## Ca2GaIO6 (R3)
LC-ωPBE results
lowest optical phonon at the zone centre (negative if imaginary): 103.8 cm⁻¹

## wurtzite AlN (P63mc), -2.4% biaxial strain in the (10-10) plane
DFT (r2SCAN) results
lowest optical phonon at the zone centre (negative if imaginary): 249.2 cm⁻¹
mean lattice thermal conductivity at 300 K: 393.8 W/(m K)
lattice thermal conductivity across the c axis at 300 K: 402.9 W/(m K)
lattice thermal conductivity along the c axis at 300 K: 375.7 W/(m K)
mean lattice thermal conductivity at 300 K with a single isotope of each element: 394.3 W/(m K)
lab value: unstrained AlN (2H, P63mc): thermal conductivity 2.85 W/(cm K); unstrained AlN (P63mc): thermal conductivity 260 W/(m K) (substrate ceramic), thermal conductivity 180 W/(m K) (ceramic, sintered)

## ScGe2 (Cmcm), +3.6% uniaxial strain along [001], other dimensions held
DFT (r2SCAN) results
lowest optical phonon at the zone centre (negative if imaginary): 78.43 cm⁻¹

## ordered Mg₀.₅Hg₀.₅S (P3m1)
hybrid DFT (HSE06) results
lowest optical phonon at the zone centre (negative if imaginary): 25.84 cm⁻¹

## CsMgBeCl₅ (P1)
hybrid DFT (HSE06) results
lowest optical phonon at the zone centre (negative if imaginary): 30.85 cm⁻¹

## Ga4PAs2Sb (I-4), -2% uniaxial strain along [110]
SevenNet-0 (machine-learned potential) results
lowest optical phonon at the zone centre (negative if imaginary): 73.20 cm⁻¹

## GeClBr (Pnma), constrained to the GeClI lattice
r2SCAN+rVV10 results
lowest optical phonon at the zone centre (negative if imaginary): 21.60 cm⁻¹

## ScGa₂Al₂N₅ (R3m), -0.5% equibiaxial strain in (0001)
hybrid DFT (HSE06) results
lowest optical phonon at the zone centre (negative if imaginary): 64.62 cm⁻¹

## Te (P3₁21), under uniaxial strain of -1% in the [0001] direction
PET-OMat-S (machine-learned potential) results
lowest optical phonon at the zone centre (negative if imaginary): 75.82 cm⁻¹

## Ge2STeSe2 (Cm)
rVV10 results
lowest optical phonon at the zone centre (negative if imaginary): 55.14 cm⁻¹

## Ti3Mg2 (R-3m), -1.6% biaxial strain in the (0001) plane
DFT (PBEsol) results
lowest optical phonon at the zone centre (negative if imaginary): 153.8 cm⁻¹

## CdH4O2Br2 (C2/m), on the lattice of MgH4O2Br2
DFT (PBEsol) results
lowest optical phonon at the zone centre (negative if imaginary): -134.1 cm⁻¹
mean electronic relative permittivity: 3.073
long-wavelength refractive index (mean over directions): 1.753